Compound & Space group & Case & Functional & Remark & Surface energy (at mid-range chemical potentials) [J/m2] \\
\hline
titanium trialuminide(001) surface & I4/mmm & outer planes as cut: AlTi/Al2/AlTi/Al2 at depths of 0.0/2.2/4.3/6.5 Å, axes: 3.8 × 3.8 × 8.6 Å & optB88-vdW//rev-vdW-DF2 & not checked against measurements & 2.3 \\
iridium monosilicide(110) surface & Pnma & outer planes as cut: Ir2/Si/Si/Ir2 at depths of 0.0/0.5/0.9/1.4 Å, axes: 5.6 × 3.3 × 6.3 Å & RPBE//rev-vdW-DF2 & not checked against measurements & 2.1 \\